Simulation summary

| crystal | space group | method | shear modulus [GPa] | E [GPa] |
|---|---|---|---|---|
| AlZnMn₂ | #225 | r2SCAN | 37.8 | 98 |
| Be2AlO2N | Cmc21 | r2SCAN | 132 | 325 |
| ordered RuSe₀.₅S₁.₅ | #148 | r2SCAN+rVV10 | 122 | 298 |
| Bi₂In₂Ba | #166 | r2SCAN+rVV10 | 19 | 48 |
| Fe₁₃Mn₃ | #38 | r2SCAN | 64 | 165 |
| Mo₄Nb₃Li₃B₂₀ | #44 | r2SCAN | 236 | 546 |
| Co₉Se₈ | #225 | r2SCAN | 47 | 108 |
| RuZr₄ | #87 | r2SCAN | 49 | 127 |